Computed values

* NbNaS6 [Cc]: r2SCAN r.m.s. amplitude of vibration of sulfur parallel to the a axis at 298 K 0.136 Å, square root of the b-axis mean-square displacement of S at 298 K 0.140 Å, S c-axis RMS displacement at 298 K 0.116 Å
* HfCuF6 [Fm-3m]: r2SCAN (remark: has imaginary modes) lowest phonon frequency ω_min (imaginary shown as negative) -52 cm^-1, ω_max 680 cm^-1
* Zn4O3S [I-42m]: r2SCAN powder d_eff 12.5 pm/V, maximum second-order NLO coefficient d for co-polarized fundamental and SH waves 17.1 pm/V, Miller's delta 0.211 pm/V
* Ag2SrO4 [I41/a]: HSE06 high-frequency dielectric constant 6.34, index of refraction (n) 2.52, refractive index anisotropy (Δn) 0.523, optical reflectivity at photon energies below Eg 0.186, electronic dipole polarizability 14.7 Å³ per formula unit